Computed values

We ran r²SCAN on Sn substituting for Bi in CsLiTlBi (space group R3m) (1 in 8) and found that its lattice constant a is 4.932 Å, its lattice constant c is 21.43 Å, its mean distance from the doped site to its 3 nearest neighbours is 2.836 Å and its change in volume per atom is -0.566 %.

When zirconium-site hafnium in cubic MgZr3N (space group Pm-3m) (1/24 substitution) is calculated with r²SCAN, the density of states within about 0.4 eV of the Fermi level is 0.512 states/eV per atom.

When rhombohedral Mg4Au3Cu (space group R-3m) is calculated with PBEsol (remark: without LO-TO splitting), the highest zone-center phonon frequency is 277 cm-1.

We ran r2SCAN+D3(BJ) on Ge substituting for In (next to 5 Te) in In4SSe2Te3 (space group Cm) (1 in 12) (remark: doubtful: the cells may differ in a second way, such as a distortion that only some of them made, so their differences needn't come from the stated change) and found that its density of states within about 0.4 eV of the Fermi level is 0.258 states/eV per atom.

We ran r²SCAN on tetragonal CaCo2SiP (space group I4mm) and found that its lattice constant a is 3.802 Å and its lattice constant c is 9.793 Å.

When a neutral Pt vacancy in SrPtZn (space group P4/nmm) (24-atom cell, from the pure elements) is calculated with HSE06 (remark: doubtful: it includes the strain energy of another functional's geometry), the formation energy is 2.31 eV.

When a neutral Mo vacancy in Ta3Mo2 (space group R-3m) (35-atom cell, Ta-rich) is calculated with r2SCAN-L (remark: doubtful: it includes the strain energy of another functional's geometry), the formation energy is 2.87 eV.

We ran r2SCAN-L on the neutral oxygen interstitial in trigonal TiNiAl2 (space group P3m1) (36-atom simulation cell) and found that its density of states within about 0.4 eV of the Fermi level is 0.654 states/eV per atom.

When tetragonal NbRhAl2 (space group P4/mmm) is calculated with HSE06, the calculated band gap is 0.00 eV.

We ran PBEsol on hexagonal RbZnP(11-20) surface (space group P63/mmc) (film thickness 10.1 Å) and found that its electron affinity is 2.44 eV.

We ran PBEsol on a (110) film of NbRh2Al3 (about 8 Å thick (on the ordered crystal's own axes)) and found that its density of states within about 0.2 eV of the Fermi level is 0.638 states/eV per atom.

When cubic Nb12BiSb3 (space group Fm-3) is calculated with r²SCAN, the density of states within about 0.4 eV of the Fermi level is 0.626 states/eV per atom and the energy of mixing from Nb3Bi and Nb3Sb in the Pm-3n structure is 0.499 meV/atom.

We ran optB88-vdW on tin-site ruthenium in stannite Cu2HgSnSe4 (1/5 substitution) (remark: doubtful) and found that its net spin moment of the cell is 0.245 μB and its largest spin moment on one atom is 0.085 μB.

We ran HLE16 on orthorhombic Ta2Ir2AlSb (space group Fdd2) and found that its calculated widest gap near the Fermi level is 0.219 eV and its calculated gap between filled and empty levels is 0.219 eV.

We ran HSE06 on a neutral niobium monovacancy in hexagonal Ta2NbN3 (space group P63/mmc) (48-atom simulation cell) and found that its density of states within about 0.4 eV of the Fermi level is 0.226 states/eV per atom.

We ran r2SCAN+rVV10 on MoRu2Co (space group P-6m2) and found that its density of states within about 0.2 eV of the Fermi level is 1.014 states/eV per atom, its mean Fermi velocity is 3.709 10⁵ m/s, its spin polarisation near the Fermi level is -9.45 % and its largest spin moment on one atom is 1.875 μB.

When aluminum-site germanium in hexagonal Hf3AlN2 (space group P63/mmc) (1/8 substitution) is calculated with r²SCAN, the density of states within about 0.4 eV of the Fermi level is 0.291 states/eV per atom.

We ran v2-sregTM on monoclinic TiTa2Si5Ge (space group C2) and found that its density of states within about 0.4 eV of the Fermi level is 0.272 states/eV per atom.

We ran BEEF-vdW on RhCo (space group P4/mmm) and found that its calculated band gap is 0.00 eV.

When a neutral ruthenium monovacancy (site 3 of 4) in tetragonal Ru4IrNiAl6 (space group P4mm) (relative to the pure elements, supercell of 48 atoms) is calculated with PBEsol (remark: doubtful), the formation energy is 1.43 eV.

We ran PET-OMat-S (machine-learned potential) on tetragonal Ti2VSi2(100) surface (space group P4/mbm) (film thickness 9.6 Å) and found that its surface energy is 2.49 J/m2.

When Sc4Se3S3 (space group C2/m) is calculated with HSE06+D3, the volume is 23.0 Å³/atom.

When trigonal Ba5V5O14 (space group P-3m1) is calculated with BLYP, the density of states within about 0.4 eV of the Fermi level is 0.350 states/eV per atom, the spin polarisation near the Fermi level is 50.54 % and the largest spin moment on one atom is 1.889 μB.

When P substituting for Sb in FrNa2SbS4 (space group I-42m) (1 in 4) is calculated with HSE12, the calculated widest gap near the Fermi level is 3.570 eV and the calculated gap between filled and empty levels is 3.570 eV.

We ran LDA on tetragonal CaIrNiP2 (space group I-4m2) and found that its density of states within about 0.4 eV of the Fermi level is 0.612 states/eV per atom.

We ran rVV10 on a sheet of Sn2InSbTe5 (space group P21) (2 layers) and found that its electron affinity is 3.85 eV.

We ran PBEsol+D3 on a sheet of In4S3Se3 (space group Pm) (1 layer) (remark: doubtful: it includes the strain energy of another functional's geometry) and found that its formation energy is -0.53 eV/atom.

We ran PBEsol on CdHgZn2Se4 (space group P-42m) and found that its calculated widest gap near the Fermi level is 0.265 eV and its calculated gap between filled and empty levels is 0.265 eV.

When tetragonal Mg4La5Al(110) surface (space group P4/mmm) (film thickness 5.5 Å) is calculated with BLYP, the work function is 1.84 eV.

When monoclinic PdPtNi2Ge2 (space group P21/m) is calculated with N12, the density of states within about 0.4 eV of the Fermi level is 0.246 states/eV per atom.

We ran LDA on tetragonal BiSO(100) surface (space group I4/mmm) (film thickness 5.9 Å) (remark: doubtful: it includes the strain energy of another functional's geometry) and found that its surface energy is 0.85 J/m2.

We ran optPBE-vdW on cubic Fr2NaFeCl6(110) surface (space group Fm-3m) (film thickness 14.6 Å) and found that its largest spin moment on one atom is 3.852 μB.